A Ga atom (neighbours O at 1.80, 1.84, 1.85 and 1.89 Å; nearest metal Ga at 2.95 Å; 4.45 Å from the defect) at an O vacancy (charge +1; the missing O was bonded to 2 Ga and 1 Zn; nearest metals Ga at 1.6 Å, Zn at 1.8 Å, Ga at 3.1 Å, Zn at 3.3 Å and Ga at 3.5 Å) in amorphous Ga-Zn oxide (Ga:Zn = 2:1) was studied in HSE06 on r2SCAN geometries (remark: not checked against measurements; a learned potential made the glass; this method's Ga and In couplings were 30 to 70% too small in two measured radicals; the isotropic part lacks core polarization; this form is never the stable one in HSE06), where its isotropic hyperfine parameter for ⁶⁹Ga equals 77.0 MHz, its ⁶⁹Ga hyperfine tensor eigenvalue closest to zero equals 73.6 MHz, its principal ⁶⁹Ga hyperfine coupling constant of intermediate magnitude equals 73.8 MHz and its principal ⁶⁹Ga hyperfine coupling constant of largest magnitude equals 83.6 MHz.